DFT results

trigonal SnWS4 (P-3m1) by vdW-DF-cx => volume per atom 19.7 Å³ per atom
hexagonal MoVN2 (P-6m2) by PBEsol => formation enthalpy -0.97 eV/atom
monoclinic Sn2SiC (Cm) by r2SCAN => volume per atom 22.1 Å³ per atom
BaB2ZrO6 (R-3), -3% biaxial strain in the (0001) plane by HSE06@PBE => computed electronic band gap 6.78 eV
trigonal Al2LuLaO6 (P-3m1), under an applied pressure of 12 GPa by PBE0@PBE => computed direct band gap 6.728 eV
tetragonal BiLa2O2 (I4/mmm) by PBEsol (remark: doubtful) => DOS near E_F (about ±0.2 eV) 0.155 states/eV per atom
orthorhombic Sn2Cu3Au3 (Amm2), uniaxial strain ∥ [010]: -4.5%, transverse dimensions constant by PET-OMat-S (machine-learned potential) => elastic strain energy 11.82 meV per atom, uniaxial tensile stress (negative in compression) -5.072 GPa
HfCd2 (Fd-3m) by vdW-DF-C09 => VRH Poisson's ratio 0.291, aggregate compressional wave velocity V_P 4.073 km s⁻¹, polycrystalline transverse sound velocity 2.209 km s⁻¹, Debye characteristic temperature from elastic data 269.4 K
Ba2HgFeS4 (P4/mmm), +1% biaxial strain in the (110) plane by HSEsol => magnetic moment per atom 0.46 μ_B/atom
MgZnSi2N4 (P21), +0.8% uniaxial strain along [100] by PBE+D3 => computed electronic band gap 3.74 eV
monoclinic ordered KNaSi0.25Ge0.75As2 (C2) by PBE => hole effective mass (harmonic mean over directions) 1.355 m_e
orthorhombic ordered TiNb0.5Ta0.5Si2 (Pmmm), +1.6% biaxial (010) strain at constant perpendicular cell length by PBE => DOS near E_F (about ±0.2 eV) 0.557 states/eV per atom, elastic strain energy 9.628 meV per atom, average of the two in-plane principal stresses (tension taken as positive) 6.298 GPa